Simulation summary

[r²SCAN] InGaZnO4 quenched into the amorphous state at 3 K ps⁻¹, O atom (bonded to 1 In, 1 Ga and 2 Zn; 2.82 Å from the defect) (the higher in shift of 2 such) at an O vacancy holding one H (charge -1; as H on metal; the missing O was bonded to 1 In, 1 Ga and 2 Zn; nearest metals Ga at 1.2 Å, Ga at 1.7 Å, Ga at 2.8 Å, Zn at 3.0 Å and In at 3.3 Å) (remark: not checked against measurements; a learned potential made the glass; it may ionize in a larger cell; metals trap two of the electrons, and in HSE06 such forms are almost never as stable as charge +1; without the cell's charged background, about 0.2 eV higher per unit of positive charge; with the core hole its sign may differ): initial-state O 1s core-level binding energy shift relative to the O average in the defect-free film = 0.02 eV, initial-state O 1s core-level shift (CLS) from the same atom's binding energy in the pristine structure = -0.44 eV
[r²SCAN] m-hafnia, H–Y defect pair (H_i–Y_Hf), charge 0, atom: Hf with 7 O at 2.08 to 2.18 Å and 1 H at 2.34 Å, 2.3 Å from the defect: net Bader charge on Hf in the ground state = 2.63 e, shift in the QTAIM atomic charge of Hf from its value in the defect-free crystal = -0.02 e
[r²SCAN] alpha-quartz silica [No. 154], vacancy–Hf defect pair (VO–HfSi), net spin 0 μB at charge +2 and 1 μB at charge +1, in a metastable form at charge +1 (remark: it has rearranged away from the named sites; one charge is never the lowest (negative U); an unsure charge correction; one vibration describes it poorly; such values missed their lab check): S (q = +2, from the q = +1 geometry) = 59, effective harmonic phonon energy of the q = +2 potential energy curve in the +2/+1 configuration coordinate diagram = 19 meV, effective harmonic phonon energy of the q = +1 potential energy curve in the +2/+1 configuration coordinate diagram = 19 meV
[RPBE//r2SCAN+rVV10] LiF (bulk) [Fm-3m], etch reaction LiF(s) + CH4(g) → Li(CH3)(g) + HF(g) (remark: only r2SCAN+rVV10 has a lab check's verdict): overall reaction energy per removed atom = 4.91 eV
[RPBE//r2SCAN+rVV10] Cu(111) with an adatom, reaction Cu(CH3COO)2* → Cu(CH3COO)2(g) at the added Cu atom (originally bonded to 3 Cu), 1.37 nm² cell (remark: not checked against measurements): ΔE_des of the etch product = 0.57 eV
[optB88-vdW//rev-vdW-DF2] CH3CNCH3(a) → CH3CNCH2(a) + H(a) on the Al-terminated (001) face of θ-CuAl2 (remark: the same calculation in rev-vdW-DF2 missed its lab check): reaction barrier measured from the adsorbed reactant = 0.82 eV
[r2SCAN-D4//ωB97X-D3(BJ)] the gas-phase dissociation SiH2Br → SiH2 + Br (remark: not checked against measurements): bond strength (BDE, 0 K) = 3.40 eV
[ωB97M-V/C-PCM//B3LYP-D4 with no outer waters and a literature proton hydration energy] the aqueous equilibrium [SbCl(OH)2] + Cl⁻ + H⁺ ⇌ [SbCl2(OH)(H2O)] (remark: not checked against measurements, and ωB97M-V/SMD's mean absolute error on binding constants is 8.1 log units): decimal logarithm of the equilibrium constant K at 25 °C = 2.4
[LDA] Pca2₁ ZrO2 with La on 12.5% and Nb on 12.5% of the cation sites, stress-free, one quasi-random Zr24La4Nb4O64 cell (remark: not checked against measurements): average ion-clamped dielectric constant ε∞ = 5.64
[HISS] oxygen vacancy near the a-SiO2/a-InGaZnO4 interface (model 2), 1.8 Å into the amorphous SiO2 from interface 1, total charge 0, reaction: among the atoms of Si-Si + H2S, a step that breaks In-O, In-O, In-O, Zn-O, O-H, Si-S and S-H and forms Ga-O, In-O, In-O, In-O, In-O, In-S, Zn-S, Zn-O, O-H, Si-S and Si-H (remark: one path at one site in one model; may include a change elsewhere in the stack; not checked against measurements): energy of the reaction-path end point relative to the neutral site and H2S at infinite separation = -3.40 eV
[rev-vdW-DF2 on r2SCAN+rVV10 geometries] one Zn adatom on free-standing monolayer 1H-MoS2 with a 21.8° pentagon/heptagon tilt grain boundary (S-S bonded) (remark: not checked against measurements; the saddle is unconfirmed; a trap on the path costs more to leave): ΔE‡ for passage through the sheet, relative to the landing site = 0.50 eV
[ωB97X-D3(BJ)] gaseous Rh(cod)⁻, singlet, anion of: (1,5-cyclooctadiene)rhodium (remark: a ground state's spin is unsure): Hirshfeld charge on Rh = 0.01 e, Hirshfeld charge on the 1,5-cyclooctadiene ligand = -1.01 e
[r2SCAN+rVV10] Ca-substituted perovskite SrHfO3 (6 Ca on Sr sites per 8 formula units), one quasi-random cell, stress-free, space group P21/m, pseudocubic axes a ≤ b ≤ c (remark: not checked against measurements): cell parameter a = 3.997 Å, b-axis length = 4.003 Å, unit-cell dimension c = 4.010 Å, volume per f.u. = 64.15 Å³, mean interoctahedral B–X–B bond angle = 148.6 deg, largest departure of a unit-cell angle from 90° = 1.4 deg
[HSE06 on r2SCAN+rVV10 geometries] wurtzite Al0.67Sc0.33N with Be on 6.25% of the cation sites and compensating vacancies on 2.08% of the N sites, stress-free, one quasi-random Al29Sc16Be3N47 cell, uniform polarization reversal through the layered hexagonal structure: calculated band-gap energy (at the transition state) = 1.62 eV
[r2SCAN+rVV10] β-ZrF4 (100) surface, reaction Zr(OCH3)4* → Zr vacancy + Zr(OCH3)4(g) at a top Zr atom (originally bonded to 6 F), 1.54 nm² cell (remark: not checked against measurements; a state may be metastable): ΔE_des of the etch product = 4.14 eV
[r2SCAN + T-matrix and Boltzmann transport] β-gallium(III) oxide, Ca replacing Ga (CaGa), octahedral Ga site, charge -1, no free-carrier scattering, 1e20 defects/cm³, averaged over directions (remark: this method missed its lab check on dopants that give free carriers; the defect's scattering is probably a little low): lattice thermal conductivity κL at 200 K = 26.3 W/(m·K), lattice thermal conductivity κL at 400 K = 12.3 W/(m·K), lattice thermal conductivity κL at 600 K = 8.13 W/(m·K)
[r2SCAN+rVV10//rev-vdW-DF2] Si2H6* on Si-terminated C54-TiSi2(111) precovered by Br* at 8.8 nm⁻², 1.36 nm² cell (remark: the same calculation in rev-vdW-DF2 missed its lab check on clean surfaces; the surface itself rearranges; an adsorbed state may be short-lived; the layer has a lower arrangement that the search missed; may include a further rebuilding of the surface; the layer is metastable; it binds differently on the clean surface): weakening of adsorption relative to the clean surface (positive if weaker) = 0.31 eV
[harmonic transition-state theory on optB88-vdW//rev-vdW-DF2] cleavage of Ti(CH3)Br3* into TiBr3* and CH3* on γ-TiAl(110) terminated by Al (remark: the same calculation in rev-vdW-DF2 missed its lab check on barriers): log10 kf(200 °C) in s⁻¹ = 7.5, log10 kf(300 °C) in s⁻¹ = 8.6, log10 kf(400 °C) in s⁻¹ = 9.4, log10 of the reverse rate coefficient in s⁻¹ per surface site at 300 °C, for unit coverages of the reacting species = 9.3
[r²SCAN] amorphous 2:1:3 indium-gallium-zinc oxide, In atom (bonded to 5 O; 3.14 Å from the defect) at an O vacancy (charge +2; the missing O was bonded to 1 In and 2 Zn; nearest metals Zn at 2.2 Å, Zn at 2.3 Å, In at 2.4 Å, Zn at 3.1 Å and In at 3.1 Å) (remark: not checked against measurements; a learned potential made the glass; without the cell's charged background, about 0.2 eV higher per unit of positive charge; with the core hole its sign may differ): initial-state In 1s core-level binding energy shift relative to the In average in the defect-free film = 0.27 eV, initial-state In 1s core-level shift (CLS) from the same atom's binding energy in the pristine structure = 0.18 eV
[r2SCAN-D4//ωB97X-D3(BJ)] gas-phase reaction e + BF2Br → BF2 + Br⁺ + 2e (remark: not checked against measurements): thermochemical reaction threshold ΔE(0 K) = 16.14 eV
[r2SCAN+rVV10] amorphous hydrogenated silicon with 10 at.% hydrogen content (simulated as H12Si108), reaction Si-Si + NH3 → Si-NH2 + H-Si of one molecule with one Si-Si bond, mean over 3 typical bonds (remark: barely checked against measurements; a learned potential made the glass; probably about 0.2 eV too low, to judge by coupled cluster on molecules; many such bonds gave no path; at some sites a higher saddle may lie on the way; at some sites it includes the molecule's move from another atom, where it may react more easily): E_act with respect to the molecule's most favorable state next to the bond = 2.57 eV
[r2SCAN+rVV10] Pca2₁ ZrO2 with Lu on 12.5% and Nb on 12.5% of the cation sites, stress-free, one quasi-random Zr24Lu4Nb4O64 cell, uniform polarization reversal with oxygen crossing the cation planes, through Pbcm: V‡ per cation site = 33.13 Å³, calculated band-gap energy (at the transition state) = 3.45 eV
[RPBE] As on the Si site at the (114)[1-10] symmetric tilt grain boundary in C11b WSi2, one solute atom per 0.82 nm² (remark: not checked against measurements): lowest segregation energy, referenced to a substitutional site in bulk WSi2 (negative values favour segregation) = -0.61 eV
[rev-vdW-DF2] RhCp(CO)2 adsorbed on Rh(111) precovered with 12.7 H per nm², 1.57 nm² cell (remark: this method missed its lab check on clean surfaces; it may split as it lands): weakening of adsorption relative to the clean surface (positive if weaker) = 0.59 eV
[RPBE on rescaled rev-vdW-DF2 geometries] substitutional Ti on one Si site 0.5 Å below the Si-terminated (112) surface of tetragonal MoSi2, Ti relaxes off the site (remark: the same calculation in rev-vdW-DF2 missed its lab check on pure metals): substitution energy E_sub (Ti on the Si site, elemental solid reference states) = 0.12 eV, E_segr from a like site at 4.4 Å depth to this site (negative if exothermic) = -0.50 eV
[PW6B95-D3(BJ)//ωB97X-D3(BJ)] the gas-phase reaction Si(CH3)3(N(CH3)2) + SiH(OSiH3)3 → Si(CH3)3(Si(OSiH3)3) + HN(CH3)2, second reactant: a molecular model of a hydride; surface modeled: silica (remark: not checked against measurements): enthalpy of the singlet transition state relative to the separated reactants at 298 K = 179.6 kJ/mol
[B2GP-PLYP-D3(BJ)//ωB97X-D3(BJ)] VO(NH2)2 → VO(NH2) + NH2 (gas phase) (remark: not checked against measurements): bond strength (BDE, 0 K) = 4.27 eV
[scalar-relativistic Hartree-Fock] free pair of neutral niobium and iodine atoms, lowest electronic state found, relative to the separate atoms (remark: not checked against measurements): pair potential V(r) at r = 0.35 Å = 8459.2 eV, pair potential V(r) at r = 0.4 Å = 5812.2 eV, pair potential V(r) at r = 0.45 Å = 4180.5 eV, pair potential V(r) at r = 0.5 Å = 3112.5 eV, pair potential V(r) at r = 0.6 Å = 1803.1 eV, pair potential V(r) at r = 0.7 Å = 1052.9 eV
[PBEsol + Boltzmann transport with a constant mean free path] Y2B3C2 [No. 65], r2SCAN structure, axes a < c < b (remark: not checked against measurements): orbital magnetoresistance with the field perpendicular to the current (three-axis average, field × mean free path = 100 T nm) = 0.88 %, orbital magnetoresistance with the field perpendicular to the current (three-axis average, field × mean free path = 1000 T nm) = 31 %, orbital Δρ∥/ρ0 averaged over three axes at Bℓ = 100 T·nm = 0.51 %, orbital Δρ∥/ρ0 averaged over three axes at Bℓ = 1000 T·nm = 13 %
[r2SCAN+rVV10] fluorinated α-phase Al2O3(0001) with 10.2 F per square nanometre, ligand transfer F* + SiCl4 → Cl* + SiFCl3, which hands Cl to a top Al atom (originally bonded to 2 O and 2 F), 1.37 nm² cell (remark: this method missed its lab check on barriers; the starting site has a lower form): activation energy from the adsorbed state = 0.49 eV, ETS − E_separated reactants = 0.10 eV, backward barrier from the adsorbed product state = 0.98 eV, largest cumulative energy rise from any state to a later one on the reaction and desorption pathway = 0.53 eV
[LDA] rutile-type TiO2 with 5 Zr substituted for Ti per 8 formula units, one quasi-random cell, stress-free, space group Imm2, the ideal rutile cell's axes a ≤ b (remark: the same calculation in PBEsol on the r2SCAN+rVV10 structure missed its lab check): high-frequency dielectric constant along a = 5.59, optical dielectric constant along the b axis = 5.59, electronic (ion-clamped) permittivity along c = 6.47
[r²SCAN] interstitial F in amorphous In-Zn oxide (In:Zn = 1:3), at a site where it rests at charge -1 as a fluoride ion, with F bonded to In at 2.27 Å, Zn at 2.31 Å, Zn at 2.34 Å, In at 2.39 Å, Fermi level at the conduction band minimum, against ½F2 (remark: a learned potential made the glass; not checked against measurements; one site in one model): formation energy in charge state -1 = -2.71 eV